Calculated properties

Al3NP2 (P-4m2), neutral P-on-Al antisite (site 2 of 3), 48-atom cell, from the pure elements by PBEsol => formation energy 2.2 eV
AgAsIn2Se2(100) surface (I-4m2, tetragonal), 8.5 Å thick by HSE06 => theoretical smallest direct gap 0.518 eV
Ge2HfNi2 (I4/mmm, tetragonal) by WC => density of states within about 0.2 eV of the Fermi level 0.569 states/eV per atom
CdTe2Zn (P3m1, trigonal) by HISS => theoretical widest gap near the Fermi level 2.014 eV, theoretical gap between filled and empty levels 2.014 eV